[DFT (PBEsol)] WMoO4 (space group P-421m): density = 8.620 g/cm³, mean distance to the nearest neighbour = 1.980 Å, lattice constant a = 4.917 Å, lattice constant c = 5.478 Å, mean distance from the Mo site to its 6 nearest neighbours = 2.043 Å